Computed values

alpha-silicon nitride, S-on-N substitution (SN) (site 4 of 4), 1/16 substitution | PBE+D3 (remark: doubtful: it includes the strain energy of another functional's geometry) | substitution energy 4.5 eV
WMoN₂ (No. 156), Sb-on-W substitution (SbW) (site 2 of 2), 1/8 substitution | AM05 (remark: doubtful: it includes the strain energy of another functional's geometry) | substitution energy 5.2 eV